crystal & theory & remark & migration energy of the Re–vacancy pair on Ir sites along [001] [eV] & migration energy of the Re–vacancy pair on Ir sites along [1-30] [eV] & energy barrier for Re interstitial or interstitialcy migration along [001] [eV] \\
\hline
Re migration along the Σ5 (310)[001] symmetric tilt grain boundary in fcc Ir & RPBE & the same calculation in r2SCAN missed its lab check & 1.72 & 2.16 & 0.74 \\